Calculated properties

Within r2SCAN, from the Fermi surface, TaW2 (Fmmm) is found to have an average Drude plasma frequency of 6.92 eV.
Within r2SCAN, from the Fermi surface, Mg₂AlC (R3̄m, rhombohedral) is found to have an average Drude plasma frequency of 4.50 eV.
Sc₂AsS (P4/mmm, tetragonal) was studied in r2SCAN, from the Fermi surface, where its average Drude plasma frequency equals 4.73 eV.
Within r2SCAN+rVV10, from the Fermi surface, ordered Dy₅Se₅.₅S₁.₅ (P2/m, monoclinic) is found to have an average Drude plasma frequency of 2.06 eV.
Within r2SCAN+rVV10, from the Fermi surface, NaAu₄Ga₂ (P2₁/c, monoclinic) is found to have an average Drude plasma frequency of 3.77 eV.
Within r2SCAN, from the Fermi surface, Sr₅Rh₂Pd₂Ge₄H₅F (I4̄m2, tetragonal) is found to have an average Drude plasma frequency of 2.39 eV.
Tm₁₁S₁₄ (P1̄, triclinic) was studied in r2SCAN, from the Fermi surface, where its average Drude plasma frequency equals 3.39 eV.
Within r2SCAN, from the Fermi surface, ordered Hf₀.₅Zr₀.₅N (R3̄m, rhombohedral) is found to have an average Drude plasma frequency of 7.80 eV.
Within r2SCAN+rVV10, from the Fermi surface, BiTe2S (Cmcm) is found to have an average Drude plasma frequency of 5.99 eV.
Within r2SCAN, from the Fermi surface, CsHf₂Zr₄As₃Te₆ (C2/m, monoclinic) is found to have an average Drude plasma frequency of 3.02 eV.
VRu (Pmma, orthorhombic) was studied in r2SCAN, from the Fermi surface, where its average Drude plasma frequency equals 2.76 eV.
Within PBEsol, from the Fermi surface, TiPd3 (P63/mmc) is found to have an average Drude plasma frequency of 2.57 eV.